scandium rhodium germanide Sc4Rh7Ge6 (Im-3m), at the r2SCAN equilibrium geometry
functional: r2SCAN meta-GGA
ρ₀ × λ, isotropic constant electron mean free path: 21.1 ×10⁻¹⁶ Ω m²

filled β-Mn-type Pt2Mo3N, at the r2SCAN equilibrium geometry
functional: r²SCAN with spin–orbit coupling
ρ₀ × λ, isotropic constant electron mean free path: 70.8 ×10⁻¹⁶ Ω m²

Zr3Cu4Ge2 (P-62m), r2SCAN structure
functional: r2SCAN meta-GGA
ρ₀λ product along a (constant mean free path approximation): 32.7 ×10⁻¹⁶ Ω m²
ρλ along the c axis at constant λ: 34.0 ×10⁻¹⁶ Ω m²
resistivity scaling figure of merit ρλ (constant-λ approximation, from orientation-averaged σ): 33.2 ×10⁻¹⁶ Ω m²

ScPd (Pm-3m), r2SCAN structure
functional: r2SCAN meta-GGA
ρ₀ × λ, isotropic constant electron mean free path: 7.84 ×10⁻¹⁶ Ω m²

Sr2Rh (Fm-3m), r2SCAN structure
functional: HSE06 hybrid DFT
remark: the lattice has imaginary phonons at 295 K in one or more functionals
ρ₀ × λ, isotropic constant electron mean free path: 16.9 ×10⁻¹⁶ Ω m²

intermetallic RbAu4In2 (I4/mcm), at the r2SCAN equilibrium geometry
functional: LAK
ρ₀λ product along a (constant mean free path approximation): 27.6 ×10⁻¹⁶ Ω m²
ρλ along the c axis at constant λ: 11.6 ×10⁻¹⁶ Ω m²
resistivity scaling figure of merit ρλ (constant-λ approximation, from orientation-averaged σ): 18.9 ×10⁻¹⁶ Ω m²

scandium copper germanide ScCuGe (P-62m), at the r2SCAN equilibrium geometry
functional: HSE06 hybrid DFT
ρ₀λ product along a (constant mean free path approximation): 97.1 ×10⁻¹⁶ Ω m²
ρλ along the c axis at constant λ: 39.6 ×10⁻¹⁶ Ω m²
resistivity scaling figure of merit ρλ (constant-λ approximation, from orientation-averaged σ): 65.4 ×10⁻¹⁶ Ω m²

intermetallic SrAu2In2 (Pnma), after r2SCAN structural relaxation, unit cell with b < a < c
functional: HSE06 hybrid DFT
ρ₀λ product along a (constant mean free path approximation): 23.7 ×10⁻¹⁶ Ω m²
ρλ along the b axis at constant λ: 14.6 ×10⁻¹⁶ Ω m²
ρλ along the c axis at constant λ: 28.3 ×10⁻¹⁶ Ω m²
resistivity scaling figure of merit ρλ (constant-λ approximation, from orientation-averaged σ): 20.6 ×10⁻¹⁶ Ω m²

Nb5Pd4P4 (I4/m), r2SCAN structure
functional: r2SCAN meta-GGA
ρ₀λ product along a (constant mean free path approximation): 23.9 ×10⁻¹⁶ Ω m²
ρλ along the c axis at constant λ: 22.3 ×10⁻¹⁶ Ω m²
resistivity scaling figure of merit ρλ (constant-λ approximation, from orientation-averaged σ): 23.4 ×10⁻¹⁶ Ω m²

intermetallic TaPd2 (Immm), r2SCAN-relaxed structure, a < b < c
functional: r²SCAN with spin–orbit coupling
ρ₀λ product along a (constant mean free path approximation): 7.32 ×10⁻¹⁶ Ω m²
ρλ along the b axis at constant λ: 8.15 ×10⁻¹⁶ Ω m²
ρλ along the c axis at constant λ: 20.6 ×10⁻¹⁶ Ω m²
resistivity scaling figure of merit ρλ (constant-λ approximation, from orientation-averaged σ): 9.75 ×10⁻¹⁶ Ω m²

hafnium vanadium hydride HfV2H4 (I41/a), at the r2SCAN equilibrium geometry
functional: HSE06 hybrid DFT
ρ₀λ product along a (constant mean free path approximation): 13.5 ×10⁻¹⁶ Ω m²
ρλ along the c axis at constant λ: 18.7 ×10⁻¹⁶ Ω m²
resistivity scaling figure of merit ρλ (constant-λ approximation, from orientation-averaged σ): 14.9 ×10⁻¹⁶ Ω m²

half-Heusler SnAuMg (F-43m), at the r2SCAN equilibrium geometry
functional: r²SCAN with spin–orbit coupling
ρ₀ × λ, isotropic constant electron mean free path: 12.7 ×10⁻¹⁶ Ω m²